Formula	Case	Method	Remark	Spin density integrated over the atom's Voronoi cell [electrons]
Si	complex of an interstitial fluorine atom and an arsenic substitutional, charge +1, spin 1/2, about Cs symmetry, nucleus: Si with 3 Si at 2.34 to 2.35 Å and 1 As at 2.39 Å, 3.44 Å from the atom with the most spin	DD-PBE0 on HSE06 geometries	this charge is never the stable one; probably depends on the cell's size	0.022